DFT results

amorphous phase of In2O3, reaction In-O + H2S → In-SH + H-O of one molecule with one In-O bond, at the saddle point for a chosen 2.1 Å In–O bond whose attacked In is bonded to 5 O and whose leaving O is bonded to 4 In at 99°, 106° and 126° to it by r²SCAN+rVV10 (remark: a learned potential made the glass; other bonds change too) -> QTAIM charge of the attacked In center 1.89 e, Bader charge on the leaving O atom -1.25 e, Bader charge of the molecule-derived S -0.20 e, Bader charge q(H) of the transferred atom 0.24 e